PBEsol ΔSCF on r2SCAN geometries predicts that Wᵢ in 4H-SiC in #186 (4H polytype, charge +2, atom: W with 6 C at 2.09 to 2.42 Å and 6 Si at 2.24 to 2.66 Å, part of the defect) (remark: such values missed their lab check, which had only other elements) has a core-level W 4f binding-energy shift (relative to interstitial W at charge 0) of 1.97 eV. r2SCAN+rVV10//rev-vdW-DF2 predicts that CH₃CH₂I adsorbed on Ru(0001) already carrying 5.9 CH₃ adsorbates per square nanometre (in-plane cell area 1.02 nm²) (remark: the same calculation in rev-vdW-DF2 missed its lab check on clean surfaces) has an adsorption energy (negative if bound) of -0.88 eV and a change in adsorption energy from the clean surface (positive if weaker) of 0.76 eV. r2SCAN+rVV10 predicts that Ga-doped wurtzite Al₀.₇₅Sc₀.₂₅N with Ga on 16.7% of cation sites ((0001) layer biaxially strained by +1%, one Al₂₈Sc₁₂Ga₈N₄₈ quasirandom cell, no configurational averaging) has a mean Born effective charge of Al (perpendicular to c) of 2.62 e, a mean Born effective charge of Al (along c) of 2.73 e, a mean Born effective charge of Ga (perpendicular to c) of 2.67 e, a mean Born effective charge of Ga (along c) of 2.80 e, a mean Born effective charge of Sc (perpendicular to c) of 2.98 e and a mean Born effective charge of Sc (along c) of 3.30 e. RPBE gives the asymmetric 40.5° grain boundary (5 -14 3)/(-5 -13 6) (Σ23) in bcc Mo (remark: not checked against measurements) a grain boundary energy of 1.89 J/m². ωB97X-D3(BJ) predicts that gaseous AlMe3(PMe3) (name: trimethyl(trimethylphosphine)aluminium) has a Al-C distance (center to ligand) of 1.983 Å, a Al-P distance of 2.455 Å, a C-Al-C angle of 117 degrees and a C-Al-P angle of 100 degrees. r2SCAN on HSE06 geometries predicts that the F_O-V_N complex in sinoite (Si₂N₂O) (charge -1, spin 1/2, about C1 symmetry, nucleus: O with 2 Si at 1.63 to 1.64 Å, 4.39 Å from the atom with the most spin) has a quadrupole coupling eQVzz/h of ¹⁷O of -5.42 MHz and a net spin on the atom (in its Voronoi cell) of 0.009 electrons. r²SCAN predicts that interstitial O in a non-crystalline In-Ga-Zn mixed oxide (In:Ga:Zn = 4:2:3 by moles of metal) (at a site where it rests at charge 0 as a peroxide ion, with O bonded to In at 2.12 Å, In at 2.20 Å, In at 2.55 Å, and O bonded to Zn at 1.94 Å, In at 2.18 Å, Ga at 2.23 Å) (remark: a learned potential made the glass; not checked against measurements, and a related check on crystals missed; the RPA puts such levels lower in energy; one site in one model; includes a lasting rearrangement of the glass) has a transition level below conduction band (0/-2) of 0.67 eV. harmonic transition-state theory on optB88-vdW//rev-vdW-DF2 predicts that CH₃C(CH₂)NCCHN(a) → CH₃C(CH)NCCHN(a) + H(a) on CoAl(110)-Al/Co (remark: the same calculation in rev-vdW-DF2 missed its lab check on barriers) has a log10 of the forward rate constant in s⁻¹ (200 °C) of 11.3, a log10 of the forward rate constant in s⁻¹ (300 °C) of 11.7, a log10 of the forward rate constant in s⁻¹ (400 °C) of 12.0 and a log10 of the backward rate constant in s⁻¹ (300 °C, per site at unit coverages) of 7.6. PBE0-D3(BJ)/SMD//B3LYP-D4 with no outer waters gives [Bi(H₂O)₈]³⁺(aq) + NH₃(aq) ⇌ [Bi(NH₃)(H₂O)₇]³⁺(aq) + H₂O (remark: the same calculation in ωB97M-V/SMD missed its lab check; the method's mean absolute error on like measurements is 8.8 log units) a log10 of the binding constant at 25 °C of 5.5. r2SCAN+rVV10 gives the reaction [Cl]* + Hf(NMe2)4 → NMe2* + [Cl]Hf(NMe2)3 (Hf(NMe2)4 = tetrakis(dimethylamido)hafnium) at a full inhibitor layer of trichloro(propyl)silane (bound by Si(nPr)Cl3 → SiC3H7Cl2* + Cl*; 2.0 per nm²) on bare Cu(111) (1.48 nm² cell) (remark: not checked against measurements; the separated products may be too high) a reaction energy (from the separated reactants to the separated products) of -0.08 eV. HSE06 (partly with r2SCAN force constants) + T-matrix and Boltzmann transport gives Nb_Ga in ZB GaAs (neutral charge state, spin moment 2 μB, defect density 1×10²⁰ cm⁻³) (remark: the same calculation in r2SCAN missed its lab check; leaves out scattering by the defect's spin or reorientation; from a small supercell, whose images affect the defect strongly) a lattice thermal conductivity at 200 K of 46.8 W/(m K), a lattice thermal conductivity at 400 K of 25.0 W/(m K) and a lattice thermal conductivity at 600 K of 16.9 W/(m K). RPBE on r2SCAN+rVV10 geometries predicts that one Co atom on free-standing monolayer 1H-WS2 with two neighbouring S vacancies in the upper face (remark: not checked against measurements) has a barrier to pass through the sheet from where it lands (from above) of 3.40 eV and a barrier to pass through the sheet from where it lands (from below) of 2.16 eV. r2SCAN ΔSCF on r2SCAN+rVV10 geometries predicts that a surface W atom (bonded to 10 W, and to C and Ru of the adsorbate; 0.1 Å above the adsorbate-free surface's top heavy atom) beside reacted tricarbonyl(1,3-cyclohexadiene)ruthenium (split into C8H8O2Ru (on W) and CO (on W)) on bare W(110) (coverage 0.88 per nm²) (remark: its lab check passed, but had no case like this; other products may be lower) has a core-level W 4f7/2 binding energy (from the Fermi level, calibrated to one measured line) of 31.39 eV, a core-level W 4f7/2 binding-energy shift (relative to the substrate's own line) of 0.00 eV, an initial-state part of the W 4f7/2 shift (relative to the substrate's own line) of 0.01 eV and a final-state (screening) part of the W 4f7/2 shift (relative to the substrate's own line) of -0.01 eV. r²SCAN gives Ir_i in amorphous W₃₆Si₁₄N₅₀ (inserted into the largest voids, then relaxed, average over sites) (remark: a learned potential made the glass) a Bader charge of Ir (at rest) of -0.57 e, a Bader volume of Ir (at rest) of 20.1 Å³, a magnetic moment of Ir (at rest) of 0.0 μB and a distance from Ir to its nearest atom (at rest) of 2.09 Å. ωB97X-D3(BJ) gives gaseous Ni(MeCp)(allyl)⁺ (doublet, rearranged, cation of: (allyl)(methylcyclopentadienyl)nickel) a shortest Ni-C distance of 2.122 Å. PBEsol + Boltzmann transport with a constant mean free path gives LaIr2As2 in P4/nmm (r2SCAN structure) (remark: not checked against measurements) a transverse orbital magnetoresistance Δρ/ρ (averaged over three axes, with field times mean free path at 100 T nm) of 1.8 %, a transverse orbital magnetoresistance Δρ/ρ (averaged over three axes, with field times mean free path at 1000 T nm) of 37 %, a longitudinal orbital magnetoresistance Δρ/ρ (averaged over three axes, with field times mean free path at 100 T nm) of 0.60 % and a longitudinal orbital magnetoresistance Δρ/ρ (averaged over three axes, with field times mean free path at 1000 T nm) of 12 %.